DFT results

Calculations on the reaction [CH3O3S]* + Ru(EtCp)2 → EtCp* + [CH3O3S]Ru(EtCp) (Ru(EtCp)2 = bis(ethylcyclopentadienyl)ruthenium) at a full inhibitor layer of methanesulfonic acid (bound by MeSO3H + OH* → CH3SO3* + H2O; 3.4 per nm²), less one molecule per cell, on amorphous SiO2 with 4.1 OH per nm² (1.45 nm² cell, gas at 10 Pa) with transition-state theory on rev-vdW-DF2//r2SCAN+rVV10 (remark: not checked against measurements; from a constrained structure, not a true saddle; one patch of a glass that a learned potential made; the constraint may raise the top; the slab has a lower form; with estimated vibrations) yield a lg(r_net / s⁻¹) per site, competing pathways excluded, T = 150 °C of -39.7, a lg(r_net / s⁻¹) per site, competing pathways excluded, T = 250 °C of -32.8 and a lg(r_net / s⁻¹) per site, competing pathways excluded, T = 350 °C of -28.0.
With transition-state theory on optB88-vdW//r2SCAN+rVV10, we obtain for the reaction Ru(tmm)(CO)3 → Ru(tmm)(CO)2* + CO* (Ru(tmm)(CO)3 = tricarbonyl(trimethylenemethane)ruthenium) at a full inhibitor layer of pentanenitrile (bound by BuCN → C5H8N* + ½ H2; 2.5 per nm²), less one molecule per cell, on bare Ru(0001) (1.57 nm² cell, gas at 10 Pa) (remark: not checked against measurements; a higher saddle may lie on the way; an unconfirmed saddle; the inhibitors move aside, over an unknown barrier; the product can fall back, so it assumes a further step that takes 1 s; with estimated vibrations) a lg(r_net / s⁻¹) per site, competing pathways excluded, T = 150 °C of -1.2, a lg(r_net / s⁻¹) per site, competing pathways excluded, T = 250 °C of -0.9 and a lg(r_net / s⁻¹) per site, competing pathways excluded, T = 350 °C of -0.8.
Calculations on the reaction PCl3 → PCl2(HO)* + Cl* (in which its P-Cl bond parts, with what it took from the surface in brackets) on OH-terminated amorphous Al2O3 (7.2 OH nm⁻²) (1.11 nm² slab cell, gas phase at 10 Pa) with transition-state theory on optB88-vdW//r2SCAN+rVV10 (remark: r2SCAN+rVV10 missed its lab check on sticking probabilities; a product has no bond to the surface, and might desorb; includes a surface proton's move; no saddle was found; one patch of a glass that a learned potential made; the product can fall back, so it assumes a further step that takes 1 s; the slab has a lower form) yield a lg(r_net / s⁻¹) per site, competing pathways excluded, T = 150 °C of 3.1, a lg(r_net / s⁻¹) per site, competing pathways excluded, T = 250 °C of 0.1, a lg(r_net / s⁻¹) per site, competing pathways excluded, T = 350 °C of -2.0 and a lg(r_net / s⁻¹) per site, competing pathways excluded, T = 450 °C of -3.4.
Calculations on the reaction C6H13S* + H2O → HexSH + OH* at a full inhibitor layer of hexanethiol (bound by HexSH → C6H13S* + ½ H2; 6.1 per nm²) on bare W(110) slab (1.48 nm² slab cell, gas phase at 10 Pa) with transition-state theory on optB88-vdW//r2SCAN+rVV10 (remark: r2SCAN+rVV10 missed its lab check on layers' densities and losses; a higher saddle may lie on the way; an unconfirmed saddle; includes a rearrangement of the surface; the loss may only thin the layer; the reference surface relaxed to a lower form; the saddle may be that of another motion; with estimated vibrations) yield a lg(r_net / s⁻¹) per site, competing pathways excluded, T = 150 °C of -19.4, a lg(r_net / s⁻¹) per site, competing pathways excluded, T = 250 °C of -14.2, a lg(r_net / s⁻¹) per site, competing pathways excluded, T = 350 °C of -10.7 and a lg(r_net / s⁻¹) per site, competing pathways excluded, T = 450 °C of -8.2.